monoclinic LaAu<sub>3</sub>Ga<sub>2</sub> [#12]; r²SCAN; average Bader volume of La 22.2 Å3; average Bader volume of Au 23.4 Å3; average Bader volume of Ga 15.0 Å3